- Hg$_2$SeTe (#156), uniaxial strain ε = +2.25% along [1-100]: BEEF-vdW lowest zone-centre optic mode frequency (negative when imaginary) 13.79 1/cm
- Pt$_2$Cl$_5$F$_3$ (#8): MACE-MPA-0 (machine-learned potential) (remark: without LO-TO splitting) highest-frequency Γ mode without LO–TO splitting 578 1/cm
- In$_6$NP$_4$As (#156): PET-OMat-S (machine-learned potential) (remark: without LO-TO splitting) highest-frequency Γ mode without LO–TO splitting 472 1/cm
- ZrScRh10 (C2/m): TM average DOS within approximately ±0.4 eV of the Fermi level 1.129 states/eV per atom
- NbTa$_2$ (#139): HSE03+SOC bulk elastic modulus 196 GPa
- In$_2$B$_3$Sb$_5$ (#160): r2SCAN meta-GGA formation enthalpy 0.36 eV/atom
- Mg5CdTe6 (P31m): HSE06 hybrid DFT calculated minimum direct band gap 2.946 eV
- NiNb$_2$Si$_2$ (#71): RPA@r2SCAN formation enthalpy -0.68 eV/atom
- Cd$_3$Mg$_2$Se$_2$S$_3$ (#8): WC effective mass of electrons 0.15 m0
- ZnAgCuSiSe$_4$ (#82): TASK hole effective mass m$_h$* harmonically averaged over directions 0.460 m0
- Cd$_4$SSe$_2$Te (#115): GGA-PBEsol formation enthalpy -0.52 eV/atom
- AlScN$_2$ (#166), under an applied pressure of 5 GPa: PBE0 calculated bandgap 2.60 eV
- Zn$_3$Hg$_2$S$_3$Te$_2$ (#160): SG4 formation enthalpy -0.32 eV/atom
- CuMoFr$_2$I$_6$ (#225), under an applied pressure of 0.5 GPa: HSE06 hybrid DFT (remark: not the ground state) lowest zone-centre optic mode frequency (negative when imaginary) -33.66 1/cm
- Ni$_5$V (#12): r2SCAN meta-GGA shortest Ni–neighbor distance in the first coordination shell 2.447 Å, maximum distance from Ni to its first-shell neighbors 2.503 Å
- rhombohedral CsAuBr6 (R-3, rhombohedral): r2SCAN meta-GGA (remark: doubtful) ⟨ε$_∞$⟩ 6.305, directionally averaged long-wavelength refractive index 2.511